r2SCAN molecular dynamics run on WS2 (tungsten(IV) sulfide), W PKA, 2H phase, CN = 6 (S), 150-atom supercell, T = 0 K, r2SCAN+rVV10 lattice parameters, v₀ ∥ [-1 0.73 0.27 -0.02], 55° from a bond axis, miss distance 0.8 Å to the W atom 3.1 Å ahead, single MD trajectory, 51.4 eV PKA finished: potential energy over the perfect crystal's (at 9.08 fs) = 4.77 eV, potential energy over the perfect crystal's (at 12.33 fs) = 7.52 eV, potential energy over the perfect crystal's (at 19.21 fs) = 13.74 eV, potential energy over the perfect crystal's (at 29.59 fs) = 24.35 eV, potential energy over the perfect crystal's (at 43.06 fs) = 20.23 eV, potential energy over the perfect crystal's (at 64.42 fs) = 28.99 eV
optB88-vdW on rev-vdW-DF2 geometries run on bare Co(0001) surface, ordered monolayer of the amine C10H6F17N (R-NH2 → RNH2*, R = 1H,1H,2H,2H-perfluorodecyl), 3.81 molecules/nm², 2 per cell (remark: not checked against measurements; uncertain by about 0.2 μB) finished: change in the ferromagnetic slab's spin moment on coating = -0.4 μB per molecule
RPBE run on single Pt adatom at a close-packed step of Au(100) (remark: the same calculation in r2SCAN+rVV10 missed its lab check on barriers; the adatom is metastable, as it's lower once it enters or rearranges the surface) finished: hopping barrier on the upper terrace = 1.036 eV, hopping barrier along the step's foot = 0.576 eV, barrier for descending the step by a hop, from its upper edge = 1.211 eV, Ehrlich-Schwoebel barrier by a hop (descent saddle less terrace saddle) = 0.092 eV, barrier for descending the step by exchange, from its upper edge = 0.230 eV, Ehrlich-Schwoebel barrier by exchange (descent saddle less terrace saddle) = -0.889 eV
HSE06 run on ordered Hf0.5Zr0.5O2 (Pc), Y_Hf-Ti_Hf associate, polar orthorhombic phase, Hf and Zr in alternate (001) planes, charge 0, spin 1/2, about C1 symmetry, nucleus: Zr with 7 O at 2.03 to 2.25 Å, 3.18 Å from the atom with the most spin (remark: a lower, rearranged state exists) finished: net spin on the atom (in its Voronoi cell) = -0.005 electrons, net s spin on the atom (in its PAW sphere) = -0.001 electrons, net d spin on the atom (in its PAW sphere) = -0.003 electrons
LAK on r2SCAN geometries run on amorphous multicomponent oxide with In, Ga and Zn cations in a mole ratio of 2:1:2, Zn atom (bonded to 4 O at 1.91 to 2.06 Å), undefected host, quenched structure no. 7 (remark: such values missed their lab check; a learned potential made the glass) finished: quadrupole coupling C_Q of ⁶⁷Zn = 17.1 MHz
r2SCAN ΔSCF on r2SCAN+rVV10 geometries run on hydroxylated monoclinic HfO2(001), with 7.6 bridging OH per nm², C atom (bonded to H and 2 C) of intact adsorbed hexafluoroacetylacetone (enol), coverage 0.95 per nm² (remark: its lab check passed, but had no case like this; at best metastable, as a reacted form is lower) finished: core-level C 1s binding energy (from the vacuum level of the adsorbate-free surface, calibrated to one measured line) = 289.51 eV
r2SCAN with HSE06 band edges run on zircon-type ZrSiO4, As_i defect (remark: a lower state may be missing; such peaks were too low in GaN) finished: emission peak if radiative (hole capture at charge +1) = 1.75 eV
LDA run on antipolar Pbca phase of ZrO2 with Ge and Ti substituted on 3.12% and 3.12% of the cation sites, respectively, relaxed lattice parameters and positions (zero stress), one Zr30GeTiO64 SQS, no configurational averaging (remark: not checked against measurements) finished: shortest edge of the pseudocubic cell = 4.972 Å, middle edge of the pseudocubic cell = 5.015 Å, longest edge of the pseudocubic cell = 5.187 Å